DFT results

compound	system	functional	remark	transition level above valence band of bixbyite In2O3 (+3/+2) [eV]
an O vacancy with added N near the interface of amorphous Al2O3 on bixbyite In2O3(001)	7.3 Å into the bixbyite In2O3 from interface 1	r²SCAN	one site in one model; includes a wider rearrangement of the stack; the same calculation in HSE06 missed its lab check	0.32